DFT results

| crystal | symmetry | method | result |
|---|---|---|---|
| tetragonal BeCd3S4 | No. 121 | r²SCAN | mean coefficient of linear thermal expansion at 1300 K 7.6 10⁻⁶/K |
| BaMgF4 | Cmc21 | r²SCAN | mean coefficient of linear thermal expansion at 200 K 15.0 10⁻⁶/K; mean coefficient of linear thermal expansion at room temperature 17.2 10⁻⁶/K; mean coefficient of linear thermal expansion at 400 K 18.1 10⁻⁶/K; mean coefficient of linear thermal expansion at 500 K 18.7 10⁻⁶/K; mean coefficient of linear thermal expansion at 700 K 19.1 10⁻⁶/K |